indium(II) sulfide (InS) (space group No. 216) (at 1.5 GPa) was studied in LDA (remark: doubtful: it includes the strain energy of another functional's geometry), where its enthalpy relative to the I4/mmm phase equals 393.3 meV atom⁻¹.

Within PET-MAD-S 1.6 (machine-learned potential), MoCo2Ti (space group P4/mmm) (at 10 GPa) is found to have an enthalpy relative to the I4/mmm phase of 9.91 meV atom⁻¹.

BaPd2As2 (space group C2/m) (at 3 GPa) was studied in HSEsol (remark: doubtful: it includes the strain energy of another functional's geometry), where its enthalpy relative to the I4/mmm phase equals -36.64 meV atom⁻¹.